First-principles data

monoclinic hafnia, lutetium-for-hafnium substitution adjacent to the fluorine interstitial by HSE06 (remark: the host may rearrange around Lu_Hf–F_i(-1); Lu_Hf–F_i can rearrange into a lower defect) => net spin moment (charge -1) 1 μB
wurtzite zinc(II) oxide, fluorine-for-oxygen substitution adjacent to an indium-for-zinc substitution by HSE06 => net spin moment (charge +2) 0 μB, net spin moment (charge 0) 0 μB
h-boron nitride in P6$_{3}$/mmc, boron on the nitrogen site adjacent to the hydrogen interstitial by HSE06 => net spin moment (charge +1) 0 μB, net spin moment (charge 0) 1 μB, net spin moment (charge -1) 0 μB
4H-silicon carbide in P6$_{3}$mc, germanium-for-silicon substitution adjacent to a missing silicon atom by HSE06 (remark: Ge_Si–v_Si can rearrange into a lower defect; another spin is within 0.1 eV) => net spin moment (charge -2) 2 μB
silicon-I, substitutional germanium atom adjacent to the fluorine interstitial by HSE06 => net spin moment (charge +1) 0 μB, net spin moment (charge -1) 0 μB
α-quartz silicon dioxide, hafnium-for-silicon substitution adjacent to the copper interstitial by HSE06 (remark: the host may rearrange around Hf_Si–Cu_i(-1)) => net spin moment (charge -1) 0 μB
bixbyite indium(III) oxide in Ia$\bar{3}$, germanium-for-indium substitution adjacent to a nitrogen-for-oxygen substitution by HSE06 => net spin moment (charge +3) 1 μB, net spin moment (charge 0) 0 μB
wurtzite aluminum nitride in P6$_{3}$mc, beryllium-for-aluminum substitution adjacent to a lithium-for-aluminum substitution by HSE06 => net spin moment (charge -1) 2 μB, net spin moment (charge -2) 1 μB, net spin moment (charge -3) 0 μB
β-Ga2O3 in C2/m, In on Ga's site next to interstitial Ga by HSE06 => net spin moment (charge +3) 0 μB, net spin moment (charge +1) 0 μB
β-silicon nitride in P6$_{3}$/m, carbon-for-silicon substitution adjacent to a titanium-for-silicon substitution by HSE06 => net spin moment (charge +1) 1 μB, net spin moment (charge 0) 0 μB, net spin moment (charge -1) 1 μB, net spin moment (charge -3) 1 μB
HZO in Pc, lanthanum-for-hafnium substitution adjacent to a tantalum-for-hafnium substitution, long-range-ordered alloy by HSE06 (remark: some electrons of La_Hf–Ta_Hf(-3) may be the host's own) => net spin moment (charge -3) 1 μB
IGZO in P2/m, magnesium-for-zinc substitution adjacent to a missing indium atom, long-range-ordered alloy by HSE06 (remark: Mg_Zn–v_In(-3) can rearrange into a lower defect; Mg_Zn–v_In can rearrange into a lower defect) => net spin moment (charge -3) 0 μB
zinc-blende ZnTe, chlorine-for-tellurium substitution adjacent to a missing zinc atom by HSE06 => net spin moment (charge 0) 1 μB, net spin moment (charge -1) 0 μB
cubic boron arsenide in F$\bar{4}$3m, carbon-for-arsenic substitution adjacent to a missing boron atom by HSE06 => net spin moment (charge 0) 2 μB, net spin moment (charge -2) 2 μB, net spin moment (charge -3) 1 μB
corundum (aluminum oxide), germanium-for-aluminum substitution adjacent to a magnesium-for-aluminum substitution by HSE06 => net spin moment (charge +1) 1 μB, net spin moment (charge 0) 0 μB, net spin moment (charge -2) 0 μB
hexagonal lanthana in P$\bar{3}$m1, missing lanthanum atom adjacent to the hydrogen interstitial by HSE06 (remark: the host may rearrange around v_La–H_i(+1)) => net spin moment (charge +1) 1 μB
monoclinic zirconium dioxide, calcium-for-zirconium substitution adjacent to the hydrogen interstitial by HSE06 => net spin moment (charge -1) 0 μB, net spin moment (charge -3) 0 μB
zinc-blende ZnS, aluminum-for-zinc substitution adjacent to a missing zinc atom by HSE06 => net spin moment (charge -1) 0 μB
anatase titania, nitrogen-for-oxygen substitution adjacent to a missing oxygen atom by HSE06 (remark: N_O–v_O(+1) is lower with its parts further apart; a level of N_O–v_O may be missing) => net spin moment (charge +1) 0 μB
HfSiO4 in I41/amd, F on O's site next to P on Si's site by HSE06 (remark: some electrons of F_O–P_Si(-6) may be the host's own; F_O–P_Si(-6) may not be converged; the host may rearrange around F_O–P_Si(-6)) => net spin moment (charge -6) 0 μB
2H-tungsten diselenide, chlorine-for-selenium substitution adjacent to a rhenium-for-tungsten substitution by HSE06 => net spin moment (charge +2) 0 μB, net spin moment (charge +1) 1 μB, net spin moment (charge 0) 0 μB
wurtzite gallium(III) nitride in P6$_{3}$mc, arsenic-for-nitrogen substitution adjacent to a zinc-for-gallium substitution by HSE06 (remark: As_N–Zn_Ga can rearrange into a lower defect; another spin is within 0.1 eV) => net spin moment (charge +1) 0 μB
zinc-blende SiGe, missing silicon atom adjacent to the fluorine interstitial, long-range-ordered alloy by HSE06 (remark: v_Si–F_i(0) can rearrange into a lower defect) => net spin moment (charge 0) 1 μB
zinc-blende gallium(III) phosphide, nitrogen-for-phosphorus substitution adjacent to a sulfur-for-phosphorus substitution by HSE06 => net spin moment (charge +1) 0 μB
zinc-blende gallium(III) arsenide in F$\bar{4}$3m, tellurium-for-arsenic substitution adjacent to a tellurium-for-arsenic substitution by HSE06 => net spin moment (charge +2) 0 μB
rutile germania in P4$_{2}$/mnm, antimony-for-germanium substitution adjacent to a silicon-for-germanium substitution by HSE06 => net spin moment (charge +1) 0 μB